DFT results

## ScHAt2 (space group P63/mmc, no. 194), on the lattice of YHAt2
PET-MAD-S 1.6+D3(BJ) (machine-learned potential) results
remark: without LO-TO splitting
highest Γ-point phonon frequency: 838 cm^-1

## Ga2Sr3S6 (space group I4/mmm, no. 139)
HSE06 results
remark: without LO-TO splitting
highest Γ-point phonon frequency: 417 cm^-1